{"formula": "clean TiN(100) surface", "case": "reaction [CH3S]* + MoO2Cl2 → Cl* + [CH3S]MoO2Cl at a full inhibitor layer of methanethiol (bound by MeSH → CH3S* + ½ H2; 6.2 per nm²), 1.78 nm² surface unit cell", "xc": "r2SCAN+rVV10", "remark": "not checked against measurements; other bonds change too", "adsorbed-product state energy with respect to the isolated reactants [eV]": -0.46, "reaction energy between isolated reactants and isolated products [eV]": 0.20}
{"formula": "clean (0001) facet of Ru", "case": "reaction Ru(acac)2(CO)2 → Ru(acac)2(CO)* + CO* (Ru(acac)2(CO)2 = bis(acetylacetonato)dicarbonylruthenium) at a full inhibitor layer of acetylacetone (enol) (bound by Hacac → C5H7O2* + ½ H2; 2.5 per nm²), 1.57 nm² surface unit cell", "xc": "rev-vdW-DF2//r2SCAN+rVV10", "remark": "not checked against measurements; other bonds change too", "adsorbed-product state energy with respect to the isolated reactants [eV]": 0.63}
{"formula": "amorphous HfO2 with 6.7 OH per nm²", "case": "reaction [C2H5S2]* + HfCl4 → Cl* + [C2H5S2]HfCl3 at a full inhibitor layer of 1,2-ethanedithiol (bound by ethanedithiol + OH* → C2H5S2* + H2O; 3.3 per nm²), 1.19 nm² cell", "xc": "rev-vdW-DF2//r2SCAN+rVV10", "remark": "not checked against measurements; one patch of a glass that a learned potential made; the separated products may be too high", "reaction energy between isolated reactants and isolated products [eV]": -0.01}
{"formula": "model SiOCH: methylated a-SiO2, 2.8 Si-CH3 nm⁻², 1.4 OH nm⁻²", "case": "reaction O-H* + Co(iPr-amd)2 → O-Co(iPr-amd)* + HiPr-amd (Co(iPr-amd)2 = bis(N,N'-diisopropylacetamidinato)cobalt) at a full inhibitor layer of (dimethylamino)trimethylsilane (bound by SiMe3(NMe2) + H* → SiC3H9* + C2H7N; 0.7 per nm²), 1.45 nm² surface unit cell", "xc": "rev-vdW-DF2//r2SCAN+rVV10", "remark": "not checked against measurements; one patch of a glass that a learned potential made; the slab may have a lower form", "reaction energy between isolated reactants and isolated products [eV]": 0.37}
{"formula": "hydroxylated h-La2O3(0001) with 10.0 OH nm⁻²", "case": "reaction HfCl4 → HfCl3* + Cl* at a full inhibitor layer of butanethiol (bound by BuSH + OH* → C4H9S* + H2O; 5.8 per nm²), less one molecule per cell,, 1.20 nm² surface unit cell", "xc": "HSE06-D3(BJ)//r2SCAN+rVV10", "remark": "not checked against measurements; other bonds change too; the inhibitors move aside, over an unknown barrier; the slab has a lower form; the surface has many forms, and lower ones may exist", "adsorbed-product state energy with respect to the isolated reactants [eV]": -1.81}
{"formula": "bare Cu(110)", "case": "reaction MoO2Cl2 → MoO2Cl* + Cl* at a full inhibitor layer of aniline (bound by aniline → C6H6N* + ½ H2; 3.7 per nm²), less one molecule per cell,, 1.08 nm² cell", "xc": "r2SCAN+rVV10", "remark": "not checked against measurements", "adsorbed-product state energy with respect to the isolated reactants [eV]": -3.11}
{"formula": "clean (110) facet of Mo", "case": "reaction [O]* + MoO2Cl2 → Cl* + [O]MoO2Cl* at a full inhibitor layer of butanoic acid (bound by nPrCOOH → C4H7O* + O* + ½ H2; 3.9 per nm²), 1.54 nm² surface unit cell", "xc": "rev-vdW-DF2//r2SCAN+rVV10", "remark": "not checked against measurements; what leaves is a radical", "reaction energy between isolated reactants and isolated products [eV]": 3.25}
{"formula": "β-Si3N4(0001) with 6.0 OH and 6.0 NH per nm², carrying the product of O-H* + Mo(C6H6)2 → O-Mo(C6H6)(C6H6·H)*", "case": "reaction Mo(C6H6)(C6H6·H)* + H2 → Mo(C6H6·H)(H2)* + C6H6 (with the co-reactant's H-H bond parted), 1.50 nm² surface unit cell", "xc": "HSE06-D3(BJ)//r2SCAN+rVV10", "remark": "not checked against measurements; the slab has a lower form", "adsorbed-product state energy with respect to the isolated reactants [eV]": -0.10, "reaction energy between isolated reactants and isolated products [eV]": 0.32, "energy of desorption of the volatile product [eV]": 0.42}
{"formula": "amorphous WO3 with 4.1 OH per nm² (a model of tungsten's native oxide), carrying the product of O-H* + Ru(EtCp)(dmpd) → O-Ru(EtCp)* + Hdmpd", "case": "reaction Ru(EtCp)* + H2 → RuH* + EtCpH, 1.46 nm² surface unit cell", "xc": "HSE06-D3(BJ)//r2SCAN+rVV10", "remark": "not checked against measurements; a structure isn't fully relaxed; one patch of a glass that a learned potential made; the precursor's own reaction is doubtful", "reaction energy between isolated reactants and isolated products [eV]": 3.52, "energy of desorption of the volatile product [eV]": 3.43}
{"formula": "clean (110) facet of W", "case": "reaction MoO2(acac)2 → C10H13MoO6* + H* (by C-H scission; MoO2(acac)2 = bis(acetylacetonato)dioxomolybdenum) at a full inhibitor layer of acetic acid (bound by AcOH → C2H3O2* + ½ H2; 7.4 per nm²), less one molecule per cell,, 1.48 nm² surface unit cell", "xc": "optB88-vdW//r2SCAN+rVV10", "remark": "not checked against measurements; a product has no bond to the surface, and might desorb", "adsorbed-product state energy with respect to the isolated reactants [eV]": -0.47}